RuCuAl2 [P4/mmm]
functional: HSE
DOS within ~0.2 eV of EF: 0.201 states/eV per atom
mean carrier speed at the Fermi energy: 9.911 10⁵ m/s